2H-WSe2 (P63/mmc) with As on 2.08% of the Se sites (6.7×10²⁰ cm⁻³), bulk layered crystal, periodic array of neutral dopants, at the undoped r2SCAN+rVV10 lattice, no spin-orbit coupling by LAK on r2SCAN+rVV10 geometries (remark: not checked against measurements; the sampled k-points may miss some valleys) -> VBM position above E$_F$ in the charged, jellium-compensated undoped cell with the same hole count 0.302 eV
In-doped SiGe (F-43m, 8.7×10²⁰ cm⁻³, 3.7% of Ge sites substituted), ordered alloy, periodic dopants in charge state q = 0, undoped lattice parameters from r2SCAN, w/o SOC by HSE06 on r2SCAN geometries (remark: not checked against measurements) -> rigid-band E$_V$ − E$_F$ of the undoped host at the same hole density 0.323 eV, DOS at the Fermi level in the rigid-band approximation (undoped host, same hole density) 4.3e+21 per eV per cm³
Cd-doped InAs (F-43m, 5.6×10²⁰ cm⁻³, 3.12% of In sites substituted), periodic dopant array, charge state q = 0, cell fixed to the undoped r2SCAN+rVV10 lattice, no SOC by HSE06 on r2SCAN geometries (remark: not checked against measurements) -> distance of E$_F$ below the VB edge 0.187 eV, CBM position above E$_F$ 0.553 eV
3C-SiC (F-43m) with B on 3.12% of the C sites (1.5×10²¹ cm⁻³), periodic array of neutral dopants, at the undoped r2SCAN lattice, no spin-orbit coupling by r²SCAN (remark: not checked against measurements) -> VBM position above E$_F$ in the charged, jellium-compensated undoped cell with the same hole count 0.158 eV